Computed values

* Ga5N2PAs2 (R3m), (11-20) surface, film 5.5 angstroms in thickness: r2SCAN meta-GGA (remark: doubtful: the cell's symmetry or starting geometry may have kept it from a lower structure) electron affinity χ 4.40 eV
* Al2GaB2P2N3 (Cm): PET-MAD-S 1.6 (machine-learned potential) (remark: doubtful: the cell and its end members may not have kept one structure) mixing energy relative to GaAl2B2N5 and GaAl2B2P5 in the Imm2 structure 316.6 meV/atom
* SnSc6Se5 (C2/m): BEEF-vdW mean density of states in a window of roughly ±0.4 eV centred on EF 0.595 states/eV per atom
* CrTi4CN4 (R3m), neutral V_C, 40-atom simulation cell, with respect to the elemental phases: r2SCAN meta-GGA formation enthalpy 1.71 eV